| crystal | case | method | remark | water uptake per unit area [H2O per nm²] |
|---|---|---|---|---|
| (112) surface of tetragonal (P42/nmc) HfO2 | indexed on the primitive cell, with water at a chemical potential of -1.0 eV from a free molecule's energy at 0 K, lowest termination found | r²SCAN+rVV10 | not checked against measurements | 5.5 |
| the (101) surface of monoclinic (P21/c) ZrO2 | with water at a chemical potential of -1.0 eV from a free molecule's energy at 0 K, lowest termination found | r²SCAN+rVV10 | not checked against measurements | 4.8 |